Simulation summary

According to HSE, a Ba1 Ca1 Te4(1 0 0) slab (No. 125) (6.9 Å thick) has a calculated band gap of 2.0 eV.
According to BEEF-vdW, Al1 Ba1 Cu2 (No. 166) has a calculated band gap of 0.0 eV.
At the HISS+SOC level, Ba1 F6 Ti1 (No. 166) shows a calculated band gap of 7.8 eV.
According to HISS, a C2 Cr1 Nb2 W1(1 1 0) slab (No. 99) (4.4 Å thick) has a calculated band gap of 0.0 eV.
According to LDA, a sheet of Mg3H4Si2O9 (P31m) (2 layers) (remark: doubtful: the gap is so narrow that the bands may be crossed or inverted) has a calculated band gap of 0.0 eV.
At the MS0 level, an As1 S1 Zr1(1 0 0) slab (No. 71) (5.4 Å thick) shows a calculated band gap of 0.0 eV.
According to HSE03, the (001) surface of Ni2Al5 (C2/c) (6.6 Å film) has a calculated band gap of 0.0 eV.
According to GGA-PBEsol, a Cu2 In1 Sn1(0 0 1) slab (No. 59) (14.2 Å thick) has a calculated band gap of 0.0 eV.
At the HSE level, a Bi2 O1 Sr3(1 1 0) slab (No. 63) (3.8 Å thick) shows a calculated band gap of 0.0 eV.
According to HSE, an In1 Ir1(1 0 0) slab (No. 12) (17.4 Å thick) has a calculated band gap of 0.0 eV.
At the MS-B86bl level, In3 La1 Y2 (No. 123) shows a calculated band gap of 0.0 eV.
According to mBEEF, the (100) surface of FrCdP (P4/nmm) (11.2 Å film) has a calculated band gap of 0.6 eV.
At the r²SCAN level, the (110) surface of Rb2HgO2 (I4/mmm) (8.7 Å film) shows a calculated band gap of 2.6 eV.
At the GGA-PBEsol level, a Ba1 Cu2 S2(0 0 1) slab (No. 62) (15.3 Å thick) shows a calculated band gap of 0.8 eV. In experiments on bulk Ba1 Cu2 S2 (α, Pnma), the band gap is 2.3 eV.
At the optB88-vdW level, Cd2 Hg1 Te3 (No. 9) (remark: doubtful: the gap is so narrow that the bands may be crossed or inverted) shows a calculated band gap of 0.1 eV.
At the HSE level, a (100)-oriented film of Ge1 O1 Sc1 (~7 Å thick, indexed on the ordered crystal's axes, outermost Sc replaced by Lu) shows a calculated band gap of 0.0 eV.
According to WC, Ag1 S4 Tl1 Zn2 (No. 121) has a calculated band gap of 0.3 eV.
At the r²SCAN+D3(BJ) level, a two-dimensional crystal of Bi1 Br6 Rh1 (No. 5) (3-layer-thick film) shows a calculated band gap of 1.5 eV.
At the HSE level, In2 La6 N1 (No. 225) shows a calculated band gap of 0.0 eV.
According to PBEsol+D3(BJ), As2 O1 S1 Se1 (No. 12) has a calculated band gap of 1.0 eV.
At the r²SCAN level, the (100) surface of Ba2MgAs2 (Cmc21) (6.8 Å film) shows a calculated band gap of 0.3 eV.
At the WC level, the (001) surface of Al2MoO6 (P42/mnm) (8.6 Å film) shows a calculated band gap of 1.6 eV.
According to LDA, a Pb2 S2 Se1 Sn1(10$\bar{1}$0) slab (No. 164) (10.9 Å thick) has a calculated band gap of 0.6 eV.
At the HSEsol level, an Ir2 Ru1 Y4(10$\bar{1}$1) slab (No. 166) (8.1 Å thick) shows a calculated band gap of 0.0 eV.